## C-type yttrium(III) oxide, Zr at the Y position, 6-coordinate Y site, mean Y–O bond length 2.28 Å, spin-only moments 1 μB (charge 0) and 0 μB (charge -1), charge 0 in a higher-lying local minimum
HISS results
remark: such values missed their lab check
vertical absorption energy for exciting an electron from the defect at charge -1 to the conduction band: 1.66 eV